cyclo[C(CH₂CH₃)(SiH)CHCHCHCH]* → cyclo[C(CH₂CH₃)(Si)CHCHCHCH]* + H* on Ru/Si-terminated CsCl-type RuSi(110) by harmonic transition-state theory on RPBE//rev-vdW-DF2 -> log10(k_1/s⁻¹), forward step, T = 200 °C 6.8, log10(k_1/s⁻¹), forward step, T = 300 °C 8.0, log10(k_1/s⁻¹), forward step, T = 400 °C 8.8, log10 of the reverse reaction rate per site in s⁻¹ at unit coverages and 300 °C 10.4
reaction Mo((CH3)3CN)2(N(CH3)2)2* → Mo((CH3)3CN)2(CH3NCH2)(N(CH3)2)* + H* on Mo(110) precovered with 9.1 O per nm², 1.75 nm² surface supercell by harmonic transition-state theory on r2SCAN+rVV10//rev-vdW-DF2 (remark: the same calculation in rev-vdW-DF2 missed its lab check on clean surfaces' barriers; the layer rearranges into a higher form than its reference, and a lower one may exist; the barrier may be too high, as the path starts above the reactants' lowest state; may be too fast, as any rise to the separated fragments isn't counted) -> log10(k_1/s⁻¹), forward step, T = 200 °C 7.7, log10(k_1/s⁻¹), forward step, T = 300 °C 8.6, log10(k_1/s⁻¹), forward step, T = 400 °C 9.3